{"compound": "chalcopyrite BeSnAs2", "method": "the study of doping limits (r2SCAN, against HSE06's band edges)", "p-type Fermi-level pinning energy above the valence-band maximum [eV]": -0.37, "E_CBM − E_pin for n-type doping [eV]": 0.08}
{"compound": "GaSiAsSe", "space_group": "P-6m2, No. 187", "method": "the study of doping limits (r2SCAN+rVV10, against HSE06's band edges)", "p-type Fermi-level pinning energy above the valence-band maximum [eV]": -0.23, "E_CBM − E_pin for n-type doping [eV]": 0.20}
{"compound": "Ca4TeS3", "space_group": "C2/m", "method": "the study of doping limits (r2SCAN+rVV10, against HSE06's band edges)", "p-type Fermi-level pinning energy above the valence-band maximum [eV]": -0.57, "E_CBM − E_pin for n-type doping [eV]": -1.19, "larger of the n-type and p-type doping limits [eV]": -0.57}
{"compound": "Sn2GeO6", "space_group": "Pbcn", "method": "the study of doping limits (r2SCAN, against HSE06's band edges)", "p-type Fermi-level pinning energy above the valence-band maximum [eV]": 1.41, "E_CBM − E_pin for n-type doping [eV]": -1.93}
{"compound": "Ga4SeS3", "space_group": "R3m", "method": "the study of doping limits (r2SCAN+rVV10, against HSE06's band edges)", "p-type Fermi-level pinning energy above the valence-band maximum [eV]": -0.54, "E_CBM − E_pin for n-type doping [eV]": -0.24, "larger of the n-type and p-type doping limits [eV]": -0.24}
{"compound": "CsAlSe2", "space_group": "C2/c, No. 15", "method": "the study of doping limits (r2SCAN, against HSE06's band edges)", "p-type Fermi-level pinning energy above the valence-band maximum [eV]": -0.42, "E_CBM − E_pin for n-type doping [eV]": 0.36}
{"compound": "CdTe2", "space_group": "Pa-3, No. 205", "method": "the study of doping limits (r2SCAN+rVV10, against HSE06's band edges)", "p-type Fermi-level pinning energy above the valence-band maximum [eV]": -0.33}
{"compound": "Y2CuPO2", "space_group": "P6_3/mmc, No. 194", "method": "the study of doping limits (r2SCAN, against HSE06's band edges)", "p-type Fermi-level pinning energy above the valence-band maximum [eV]": -1.71, "E_CBM − E_pin for n-type doping [eV]": 0.70}
{"compound": "Cu2SiO3", "space_group": "Pnma, No. 62", "method": "the study of doping limits (r2SCAN, against HSE06's band edges)", "p-type Fermi-level pinning energy above the valence-band maximum [eV]": -0.98, "E_CBM − E_pin for n-type doping [eV]": 1.68}
{"compound": "orthorhombic silicon diselenide", "space_group": "Ibam, No. 72", "method": "the study of doping limits (r2SCAN+rVV10, against HSE06's band edges)", "p-type Fermi-level pinning energy above the valence-band maximum [eV]": -1.01}
{"compound": "Ba4As2Te", "space_group": "I-42d, No. 122", "method": "the study of doping limits (r2SCAN+rVV10, against HSE06's band edges)", "p-type Fermi-level pinning energy above the valence-band maximum [eV]": 0.21}
{"compound": "ordered Cd0.25Zn0.75O", "space_group": "Pmn2_1, No. 31", "method": "the study of doping limits (r2SCAN, against HSE06's band edges)", "p-type Fermi-level pinning energy above the valence-band maximum [eV]": 0.15, "E_CBM − E_pin for n-type doping [eV]": -1.72}
{"compound": "ScIn7O12", "space_group": "R-3, No. 148", "method": "the study of doping limits (r2SCAN, against HSE06's band edges)", "p-type Fermi-level pinning energy above the valence-band maximum [eV]": 0.94, "E_CBM − E_pin for n-type doping [eV]": -1.69}
{"compound": "MgCd5Sn6As12", "space_group": "C2, No. 5", "method": "the study of doping limits (r2SCAN, against HSE06's band edges)", "p-type Fermi-level pinning energy above the valence-band maximum [eV]": 0.09, "E_CBM − E_pin for n-type doping [eV]": -0.76}
{"compound": "MgIn4ON4", "space_group": "Cmc2_1, No. 36", "method": "the study of doping limits (r2SCAN+rVV10, against HSE06's band edges)", "p-type Fermi-level pinning energy above the valence-band maximum [eV]": 0.33, "E_CBM − E_pin for n-type doping [eV]": -1.73}
{"compound": "SrBe2P2", "space_group": "P-3m1, No. 164", "method": "the study of doping limits (r2SCAN+rVV10, against HSE06's band edges)", "p-type Fermi-level pinning energy above the valence-band maximum [eV]": -0.66, "E_CBM − E_pin for n-type doping [eV]": -0.22}
{"compound": "Li2GeSe3", "space_group": "Cmc2_1, No. 36", "method": "the study of doping limits (r2SCAN, against HSE06's band edges)", "p-type Fermi-level pinning energy above the valence-band maximum [eV]": 0.39, "E_CBM − E_pin for n-type doping [eV]": 0.49, "doping limit (lesser of n-type and p-type) [eV]": 0.39}
{"compound": "BaCu2O4", "space_group": "I4_1/a, No. 88", "method": "the study of doping limits (r2SCAN, against HSE06's band edges)", "p-type Fermi-level pinning energy above the valence-band maximum [eV]": 0.47, "E_CBM − E_pin for n-type doping [eV]": -0.79}
{"compound": "YInSe2", "space_group": "R-3m, No. 166", "method": "the study of doping limits (r2SCAN, against HSE06's band edges)", "p-type Fermi-level pinning energy above the valence-band maximum [eV]": -0.36, "E_CBM − E_pin for n-type doping [eV]": 1.15}
{"compound": "Ag2HgI4 (silver tetraiodomercurate)", "space_group": "P2/m, No. 10", "method": "the study of doping limits (r2SCAN+rVV10, against HSE06's band edges)", "p-type Fermi-level pinning energy above the valence-band maximum [eV]": 0.04, "E_CBM − E_pin for n-type doping [eV]": 0.68}
{"compound": "NaGaGeSe4", "space_group": "I-4, No. 82", "method": "the study of doping limits (r2SCAN+rVV10, against HSE06's band edges)", "p-type Fermi-level pinning energy above the valence-band maximum [eV]": 1.03}
{"compound": "CuSi2P3", "space_group": "Cc, No. 9", "method": "the study of doping limits (r2SCAN, against HSE06's band edges)", "p-type Fermi-level pinning energy above the valence-band maximum [eV]": -0.46, "E_CBM − E_pin for n-type doping [eV]": -0.36}
{"compound": "Cs2SiSb2", "space_group": "Ibam", "method": "the study of doping limits (r2SCAN+rVV10, against HSE06's band edges)", "p-type Fermi-level pinning energy above the valence-band maximum [eV]": -0.77, "E_CBM − E_pin for n-type doping [eV]": -0.38}
{"compound": "high-temperature barium germanate", "method": "the study of doping limits (r2SCAN, against HSE06's band edges)", "p-type Fermi-level pinning energy above the valence-band maximum [eV]": 1.29}
{"compound": "Cu2SiTe3", "space_group": "Cc", "method": "the study of doping limits (r2SCAN+rVV10, against HSE06's band edges)", "p-type Fermi-level pinning energy above the valence-band maximum [eV]": -0.73, "E_CBM − E_pin for n-type doping [eV]": 0.63}
{"compound": "CdSb2O6", "space_group": "P-31m, No. 162", "method": "the study of doping limits (r2SCAN, against HSE06's band edges)", "p-type Fermi-level pinning energy above the valence-band maximum [eV]": 1.66, "E_CBM − E_pin for n-type doping [eV]": -1.17}
{"compound": "SnSb3S3Br5", "space_group": "P1, No. 1", "method": "the study of doping limits (r2SCAN+rVV10, against HSE06's band edges)", "p-type Fermi-level pinning energy above the valence-band maximum [eV]": 0.98, "E_CBM − E_pin for n-type doping [eV]": 1.12, "doping limit (lesser of n-type and p-type) [eV]": 0.98}
{"compound": "Mg5InAl9Te20", "space_group": "I-4, No. 82", "method": "the study of doping limits (r2SCAN+rVV10, against HSE06's band edges)", "p-type Fermi-level pinning energy above the valence-band maximum [eV]": 0.90, "E_CBM − E_pin for n-type doping [eV]": 0.95, "doping limit (lesser of n-type and p-type) [eV]": 0.90}
{"compound": "Ca3SnS4", "space_group": "I4_132, No. 214", "method": "the study of doping limits (r2SCAN+rVV10, against HSE06's band edges)", "p-type Fermi-level pinning energy above the valence-band maximum [eV]": 0.10, "E_CBM − E_pin for n-type doping [eV]": 1.39}
{"compound": "InGaS3", "space_group": "Cmc2_1, No. 36", "method": "the study of doping limits (r2SCAN+rVV10, against HSE06's band edges)", "p-type Fermi-level pinning energy above the valence-band maximum [eV]": 0.66, "E_CBM − E_pin for n-type doping [eV]": -0.18, "doping limit (lesser of n-type and p-type) [eV]": -0.18}
{"compound": "Pb2HfO6", "space_group": "P4_2/mnm, No. 136", "method": "the study of doping limits (r2SCAN, against HSE06's band edges)", "p-type Fermi-level pinning energy above the valence-band maximum [eV]": 0.79, "E_CBM − E_pin for n-type doping [eV]": -1.18}
{"compound": "LiAl2SbTe2", "space_group": "I-4m2, No. 119", "method": "the study of doping limits (r2SCAN+rVV10, against HSE06's band edges)", "p-type Fermi-level pinning energy above the valence-band maximum [eV]": 0.44, "E_CBM − E_pin for n-type doping [eV]": 0.21, "doping limit (lesser of n-type and p-type) [eV]": 0.21}